bulk InAs (F-43m) in which Sc substitutes for 6.25% of the In (N_Sc = 1.1×10²¹ cm⁻³), periodically arranged neutral impurities, cell dimensions from r2SCAN+rVV10 for the undoped crystal, no spin-orbit interaction
functional: HSE06 on r²SCAN geometries
remark: not checked against measurements
mean energy of the third-lowest Sc d level in the conduction band (above the valence band edge): 3.91 eV
bottom of the third-lowest Sc d level in the conduction band (above the valence band edge): 3.86 eV
top of the third-lowest Sc d level in the conduction band (above the valence band edge): 3.96 eV
filling of the third-lowest Sc d level in the conduction band: 0.0 %
share on Sc of the third-lowest Sc d level in the conduction band: 45 %